Formula, System, Method, Remark, log10 of the prefactor of the reaction from the adsorbed state in s⁻¹ at 400 °C
"(0001) surface of wurtzite CoO bearing 5.7 bridging OH groups per square nanometre, representing cobalt native oxide", "reaction MoCl5 → MoCl4* + Cl* at a full inhibitor layer of aniline (bound by aniline + OH* → C6H6N* + H2O; 3.6 per nm²), 1.40 nm² supercell, gas pressure 10 Pa", transition-state theory on r²SCAN+rVV10, "not checked against measurements; from a constrained structure, not a true saddle; its electronic state is in doubt; the adsorbed precursor is ionized, so this holds only at about one per cell; the rate leaves out the wait in a deeper state, so may be far too fast; the top may be a constrained point on the way into the layer; with estimated vibrations", 12.1